Simulation summary

Compound & Symmetry & System & Functional & Remark & Result \\
\hline
Ni$_2$SeTe$_2$ (001) & #2 & 19.9 Å thin film & GGA-PBEsol & - & N(E) within ~0.2 eV of E$_F$ 0.655 states/eV per atom \\
PdBiS & #198 & point defect $\mathrm{Br_{S}}$, substitution level 1/8 & HSE & - & N(E) within ~0.4 eV of E$_F$ 0.245 states/eV per atom \\
MgYPdAu & F-43m & (110) surface, 11.9 Å film & r²SCAN+SOC & - & work function φ 3.39 eV \\
Ca$_3$Sc$_2$HfAs$_6$ (010) & #12 & 5.9 Å thin film & r²SCAN & - & surface energy per unit area 1.04 J m⁻² \\
BaAg$_3$Sn & #107 & point defect $\mathrm{Cd_{Ag}}$ (5-fold site), substitution level 1/15 & rMS-RPBEl & doubtful: the average over energy may be far from the value at the Fermi level itself, and can even change the other way & N(E) within ~0.4 eV of E$_F$ 0.407 states/eV per atom \\
Cu$_2$HgSiSe$_2$Te$_2$ & #42 & neutral point defect $\mathrm{V_{Si}}$, supercell size: 32 atoms, reference: pure elements & DFT-LDA & doubtful: it includes the strain energy of another functional's geometry & defect formation enthalpy ΔH$_f$ 1.96 eV \\
Zr$_6$PtIn & #200 & neutral point defect $\mathrm{V_{Pt}}$, supercell size: 32 atoms & r²SCAN & - & average outward displacement of the defect's nearest neighbors 0.092 Å; maximum change in position of a host atom 0.096 Å \\
Ca$_3$C$_3$Cl$_2$ & #63 & point defect $\mathrm{Sc_{Ca}}$ (8-fold site), substitution level 1/12 & GW (G0W0 from r²SCAN) & doubtful & computed largest energy gap near the Fermi level 1.247 eV \\